crystal, case, functional, remark, longitudinal wave velocity along the c axis at constant electric displacement [km s⁻¹]
wurtzite ZnO doped with 33.3% Mg on the cation sites, "(0001) film, +2% epitaxial strain, one Zn32Mg16O48 SQS supercell", DFT (LDA), not checked against measurements, 6.39
tin-doped wurtzite ZnO (4.17% of the cation sites) with 4.17% compensating cation vacancies, "zero external stress, random alloy modelled by one Zn44Sn2O48 SQS", DFT-HSE06, not checked against measurements, 5.66
wurtzite Al0.67Sc0.33N with Zn on 8.33% of the cation sites and O on 8.33% of the anion sites, "stress-free, one quasi-random Al28Sc16Zn4N44O4 cell", DFT-PBEsol, -, 7.93
"wz-AlN:Ca,V with 8.33% Ca and 4.17% V as percentages of all cation sites", "zero external stress, random alloy modelled by one Al42Ca4V2N48 SQS", DFT-HSE06, -, 10.06
wurtzite Ga0.75Sc0.25N with Y on 8.33% of the cation sites, "stress-free, one quasi-random Ga32Sc12Y4N48 cell", DFT (LDA), not checked against measurements, 6.86
wurtzite AlN doped with 16.7% Sc on the cation sites, "(0001) film, 0% epitaxial strain, one Al40Sc8N48 SQS supercell", DFT-r2SCAN, not checked against measurements, 9.89
wurtzite AlN with Mg on 16.7% of the cation sites and Ti on 16.7% of the cation sites, "(0001) film at +3% biaxial strain, one quasi-random Al32Mg8Ti8N48 cell", DFT-PBEsol, not checked against measurements, 8.08
silicon-doped wurtzite ZnO (4.17% of the cation sites) with 4.17% compensating cation vacancies, "zero external stress, random alloy modelled by one Zn44Si2O48 SQS", DFT-r2SCAN, not checked against measurements, 6.23
wurtzite Al0.67Sc0.33N doped with 2.08% La on the cation sites, "zero external stress, random alloy modelled by one Al31Sc16LaN48 SQS", DFT-PBEsol, -, 8.34
wurtzite GaN doped with Zn on 12.5% of cation sites and charge-compensated by vacancies on 4.17% of the N sites, "zero external stress, random alloy modelled by one Ga42Zn6N46 SQS", DFT-r2SCAN, not checked against measurements, 7.68
wurtzite AlN doped with 29.2% Sc on the cation sites, "zero external stress, random alloy modelled by one Al34Sc14N48 SQS", r2SCAN+rVV10, -, 9.16
"wz-GaN:Zn,Ti with 4.17% Zn and 4.17% Ti as percentages of all cation sites", "zero external stress, random alloy modelled by one Ga44Zn2Ti2N48 SQS", DFT-PBEsol, not checked against measurements, 7.83
wurtzite Al0.67Sc0.33N with Be on 18.8% of the cation sites and compensating vacancies on 6.25% of the N sites, "stress-free, one quasi-random Al23Sc16Be9N45 cell", r2SCAN+rVV10, -, 8.42
wurtzite AlN with Zr on 6.25% of the cation sites and compensating vacancies on 2.08% of the cation sites, "(0001) film at -1% biaxial strain, one quasi-random Al44Zr3N48 cell", DFT-PBEsol, not checked against measurements, 10.04
"wz-GaN:Ca,Si with 8.33% Ca and 8.33% Si as percentages of all cation sites", "zero external stress, random alloy modelled by one Ga40Ca4Si4N48 SQS", DFT-r2SCAN, not checked against measurements, 7.88
wurtzite GaN doped with 33.3% Sc on the cation sites, "(0001) film, -1% epitaxial strain, one Ga32Sc16N48 SQS supercell", DFT (LDA), not checked against measurements, 7.22
"wurtzite AlN with In on 8.33% of the cation sites, with the dopants filling adjacent basal planes in turn", "stress-free, Al44In4N48 cell", r2SCAN+rVV10, -, 10.34
"wz-AlN:Ca,Si with 16.7% Ca and 16.7% Si as percentages of all cation sites", "(0001) film, -1% epitaxial strain, one Al32Ca8Si8N48 SQS supercell", DFT-PBEsol, not checked against measurements, 9.63
wurtzite GaN doped with 50% Sc on the cation sites, "(0001) film, -3% epitaxial strain, one Ga24Sc24N48 SQS supercell", r2SCAN+rVV10, not checked against measurements, 7.23
"wz-AlN:Ca,Ta with 16.7% Ca and 8.33% Ta as percentages of all cation sites", "zero external stress, random alloy modelled by one Al36Ca8Ta4N48 SQS", r2SCAN+rVV10, -, 8.33
"wz-AlN:In,Gd with 16.7% In and 16.7% Gd as percentages of all cation sites", "zero external stress, random alloy modelled by one Al32In8Gd8N48 SQS", DFT (LDA), -, 7.50
"wz-Al0.67Sc0.33N:Mg,Si with 4.17% Mg and 4.17% Si as percentages of all cation sites", "zero external stress, random alloy modelled by one Al28Sc16Si2Mg2N48 SQS", DFT-PBEsol, -, 8.39
silicon-doped wurtzite Al0.75Sc0.25N (12.5% of the cation sites) with 4.17% compensating cation vacancies, "zero external stress, random alloy modelled by one Al28Sc12Si6N48 SQS", DFT-PBEsol, -, 8.98
wurtzite-structure AlN with an overall cation-site Y fraction of 16.7% and the dopants placed only in every other basal plane, "no applied stress or strain, modeled with an Al40Y8N48 cell", DFT-PBEsol, -, 9.09